bare GaN(10-10) slab with one In replacing the nearest like top-layer atom that is not bonded to the active site, reaction Ga(CH3)3(g) → Ga(CH3)2* + CH3* (dissociative adsorption; Ga(CH3)2 goes to the N atom and CH3 to the Ga atom) at two bonded surface atoms (bare Ga and bare N), 1.32 nm² cell
functional: r²SCAN+rVV10
r(Ga-N), bond formed, in the product geometry: 1.91 Å
r(C-Ga), bond formed, in the product geometry: 1.98 Å

GaN(0001) with co-adsorbed H on surrounding sites, reaction GaCH3(g) + NH2* → NH(GaH(CH3))* (insertion in a surface bond) at a surface Ga atom, H on three top atoms in four, a neighbouring Ga bears H, 1.05 nm² cell
functional: r²SCAN+rVV10
remark: the surface rearranged as it relaxed
r(Ga-N), bond formed, in the product geometry: 1.82 Å
r(Ga-H), bond formed, in the product geometry: 1.85 Å

OH-terminated β-Ga2O3(010) with 5.8 terminal OH/nm² plus 5.8 bridging OH/nm², reaction OH* + aniline → NHPh* + H2O (surface group's replacement), 1.37 nm² cell
functional: r²SCAN+rVV10
r(Ga-N), bond formed, in the product geometry: 1.92 Å